Calculated properties

H-covered Ge(001)-2×1, reaction H* + H* → H2(g) (recombinative desorption) at facing atoms of two dimer rows (Ge-H and Ge-H), 2.56 nm² cell | r2SCAN+rVV10 (remark: this method missed its lab check on barriers) | reaction barrier: 2.13 eV | Ea,rev (from adsorbed products): 0.49 eV
α-cristobalite SiO2(101) surface with 4.9 single silanol groups/nm², reaction O-Zr(NEtMe)3* + H → O-Zr(NEtMe)2(NMeCHMe)* + H2 (hydrogen abstraction by a radical; following O-H* + Zr(NEtMe)4 → O-Zr(NEtMe)3* + HNEtMe; the grafted Zr is bonded to one O and one OH of the surface), in-plane supercell area of 1.63 nm² | r2SCAN+rVV10 (remark: not checked against measurements; the saddle may be that of another motion) | barrier height ΔE‡ referenced to the adsorbed reactant state: 0.02 eV | transition state energy ETS referenced to the non-interacting reactants: -0.08 eV | activation barrier for the reverse reaction, starting from the adsorbed products: 0.77 eV | overall barrier for reaction and desorption, taken as the largest uphill energy difference from any earlier to any later state: 0.03 eV
pristine Re(0001) surface, reaction NH3 → NH2* + H* (dissociative adsorption), A = 1.05 nm² per surface cell | RPBE//r2SCAN+rVV10 (remark: r2SCAN+rVV10 missed its lab check on barriers) | forward reaction barrier from the adsorbed state: 1.28 eV | relative energy of the transition state (zero = separated reactants): 0.67 eV | reverse barrier: 1.36 eV
hydroxylated alpha-Al2O3 (0001) surface with 15.3 bridging OH groups per square nanometre, reaction O-H* + (O)2SiHCl* → (O)3SiH* + HCl (later ligand exchange; following O-H* + SiHCl3 → O-SiHCl2* + HCl and then O-H* + O-SiHCl2* → (O)2SiHCl* + HCl; the grafted Si is bonded to two O of the surface), A = 1.37 nm² per surface cell | rev-vdW-DF2//r2SCAN+rVV10 (remark: r2SCAN+rVV10 missed its lab check on barriers; the saddle covers only part of the step) | reaction barrier: 0.69 eV | energetic span of the reaction path, desorption included (largest rise from any state to a later one): 0.81 eV
(110)-oriented silicon in which every top surface atom carries one H atom, etch step (*Si)(*SiH)2Si• + CF4(g) → (*Si)(*SiH)2SiF + CF3(g) (the dangling bond taking F from CF4), simulation cell of 1.25 nm² | rev-vdW-DF2//r2SCAN+rVV10 (remark: r2SCAN+rVV10 missed its lab check on barriers; semilocal DFT tends to lower or remove radicals' barriers) | ΔE‡ relative to the adsorbed reactants: 1.04 eV | transition state energy ETS referenced to the free reactants: 0.91 eV | Ea,rev (from adsorbed products): 1.32 eV | overall reaction barrier, taken as the greatest climb from any state to a later one on the energy profile including desorption: 1.04 eV
α-AlF3(01-12), six-coordinated site, ligand transfer F* + Ga(NMe2)3 → NMe2* + GaF(NMe2)2, which hands NMe2 to a top Al atom (originally bonded to 6 F), surface area of 1.92 nm² per cell | r2SCAN+rVV10 (remark: this method missed its lab check on barriers; the saddle may be that of another motion) | intrinsic barrier from the adsorbed state: 1.95 eV | apparent activation barrier relative to the separated reactants: -1.55 eV | reverse activation barrier relative to the adsorbed products: 0.80 eV | effective barrier including desorption, defined as the largest rise from any state to a later state: 4.05 eV
β-phase Si3N4(0001) at coverages of 6.0 OH nm⁻² and 6.0 NH nm⁻², reaction O-H* + AlMe3 → O-AlMe2* + CH4 (first ligand exchange), in-plane supercell area of 1.50 nm² | HSE06-D3(BJ)//r2SCAN+rVV10 (remark: r2SCAN+rVV10 missed its lab check on barriers) | barrier height ΔE‡ referenced to the adsorbed reactant state: 0.66 eV | transition state energy ETS referenced to the non-interacting reactants: -0.53 eV | activation barrier for the reverse reaction, starting from the adsorbed products: 1.74 eV
hydroxylated m-ZrO2(-111) (4.5 bridging OH nm⁻²), reaction O-H* + Zr(MeCp)2Me(OMe) → O-Zr(MeCp)2(OMe)* + CH4 (first ligand exchange), in-plane supercell area of 1.33 nm² | rev-vdW-DF2//r2SCAN+rVV10 (remark: r2SCAN+rVV10 missed its lab check on barriers) | barrier height ΔE‡ referenced to the adsorbed reactant state: 0.58 eV | transition state energy ETS referenced to the non-interacting reactants: -0.86 eV | activation barrier for the reverse reaction, starting from the adsorbed products: 1.87 eV | overall barrier for reaction and desorption, taken as the largest uphill energy difference from any earlier to any later state: 0.58 eV
hydroxylated m-HfO2(-111) slab carrying 2.3 terminal OH and 2.3 bridging OH groups per square nanometre, reaction O-H* + InCp → O-In* + CpH (first ligand exchange), in-plane supercell area of 1.31 nm² | r2SCAN+rVV10 (remark: this method missed its lab check on barriers; other bonds change too) | barrier height ΔE‡ referenced to the adsorbed reactant state: 0.77 eV | transition state energy ETS referenced to the non-interacting reactants: -0.11 eV | activation barrier for the reverse reaction, starting from the adsorbed products: 0.50 eV | overall barrier for reaction and desorption, taken as the largest uphill energy difference from any earlier to any later state: 0.85 eV
La2O3 glass, reaction La-O + H2O → La-OH + H-O of one molecule with one La-O bond, for the bond with the lowest-energy transition state found | rev-vdW-DF2 on r2SCAN+rVV10 geometries (remark: barely checked against measurements; a learned potential made the glass; probably about 0.2 eV too low, to judge by coupled cluster on molecules; the search is unsure in glasses with a metal; the molecule may have easier ways to react; the attacked bond doesn't fully break) | transition-state energy above the molecule's lowest state beside the bond: 0.04 eV
clean (10-10)-oriented InN surface, reaction GeH4(g) → GeH3* + H* (dissociative adsorption; GeH3 goes to the N atom and H to the In atom) at two top atoms that face each other across a trough (bare In and bare N), A = 1.61 nm² per surface cell | rev-vdW-DF2//r2SCAN+rVV10 (remark: r2SCAN+rVV10 missed its lab check on barriers) | forward reaction barrier from the adsorbed state: 0.21 eV | relative energy of the transition state (zero = separated reactants): -0.16 eV | reverse barrier: 1.12 eV | Ea,overall (largest energy increase from any state to a later one): 0.21 eV
adsorbate-free Ge(001)-(2×1), reaction S (adatom) + Ge (top layer) → S (top layer) + Ge (adatom) (an adatom's exchange into the top layer), A = 2.56 nm² per surface cell | r2SCAN+rVV10 (remark: not checked against measurements) | reaction barrier: 1.16 eV | reverse activation barrier with an intermediate as starting state: 0.72 eV
otherwise H-terminated 4H-SiC(0001), reaction H(g) + CH3* → CH2* + H2(g) (abstraction by a radical) at a surface Si atom, neighbouring Si atom carrying H, lateral cell area 0.98 nm² | HSE06-D3(BJ)//r2SCAN+rVV10 (remark: r2SCAN+rVV10 missed its lab check on barriers) | forward reaction barrier from the adsorbed state: 0.43 eV | relative energy of the transition state (zero = separated reactants): 0.40 eV | Ea,rev (from adsorbed products): 0.47 eV | energetic span of the reaction path, desorption included (largest rise from any state to a later one): 0.43 eV
Si0.5Ge0.5(100)-(2×1), with one Cl on each dimer atom, etch step H(g) → H (on its neighbour Si), with the surface's Si-Si parted (the first reaction of H• near the Si-Si back bond of (*Ge)(*GeCl)(*Si)SiCl), 1.22 nm² cell | HSE06-D3(BJ)//r2SCAN+rVV10 with a ωB97M-V cluster correction (remark: r2SCAN+rVV10 missed its lab check on barriers; a lower path may exist; another bond may react more easily; one random arrangement of the alloy; semilocal DFT tends to lower or remove radicals' barriers; the saddle may be that of another motion) | intrinsic barrier from the adsorbed state: 0.08 eV | apparent activation barrier relative to the separated reactants: 0.06 eV | reverse barrier: 1.02 eV | Ea,overall (largest rise from any state to a later one): 0.08 eV